Calculated properties

compound	system	theory	remark	thermochemical reaction threshold ΔE(0 K) [eV]
gas-phase dissociative electron attachment e⁻ + CuF(dmap) → Cu(dmap) + F⁻	dmap: 1-dimethylamino-2-propoxo	ωB97M-V//ωB97X-D3(BJ)	not checked against measurements	1.15
dissociative ionization of gaseous HfF₂(OH) into HfF(OH) + F⁺ + 2 e⁻ by electron impact	-	PBE0-D3(BJ)//ωB97X-D3(BJ)	not checked against measurements	24.10
gas-phase dissociative ionization e⁻ + CH2NHMe → NHMe⁺ (rearranged) + CH2 + 2 e⁻	parent molecule: methylaminomethyl radical	ωB97M-V//ωB97X-D3(BJ)	not checked against measurements	10.22
gas-phase ion-pair formation e⁻ + As(OEt)3 → As(OEt)2⁺ + OEt⁻ + e⁻	-	r2SCAN-D4//ωB97X-D3(BJ)	not checked against measurements	8.31